cubic In₂O₃, hydrogen–vacancy defect pair (Hᵢ–Va_In), charge -1, spin 1/2, on the In site with 6 O at a mean 2.19 Å, about C1 symmetry, nucleus: O with 3 In at 2.18 to 2.29 Å, with the most spin by r2SCAN on HSE06 geometries (remark: this charge is never the stable one; in a test radical the isotropic part was over 25% off the all-electron value) => isotropic ¹⁷O HFCC -96.4 MHz, ¹⁷O dipolar hyperfine coupling T (A∥ = a_iso + 2T) -119 MHz
Pca2₁ ZrO₂ with 3.12% Ba on cation sites, compensated by vacancies on 1.56% of O sites, (001) film at -3% biaxial strain, one quasi-random Zr31BaO63 cell, uniform polarization reversal with the polar and spacer layers swapping roles by r2SCAN+rVV10 (remark: not checked against measurements) => polarization switching barrier 72.9 meV per formula unit, relative energy of the reversed state (initial state = 0, dopants not redistributed) 43.5 meV per formula unit, spontaneous polarization P_s (half the switched charge along c) 59.0 μC/cm2
C₂H₄⁺ + Pt(CO)₂ + 2e⁻ fragmentation channel of gas-phase Pt(C₂H₄)(CO)₂ under electron impact by ωB97M-V//ωB97X-D3(BJ) (remark: not checked against measurements) => 0 K thermochemical limit for the reaction 11.36 eV
[Ce(HO₂)₂(OH)(H₂O)₃] species in an aqueous medium, capped trigonal prismatic, doublet, ligand bound by 2 O and 1 OH, protonated at O and coordinated O; ligand, in any protonation state: peroxide by ωB97M-V/SMD//B3LYP-D4 with 12 explicit outer waters => net IAO charge on the outer-sphere waters -0.13 e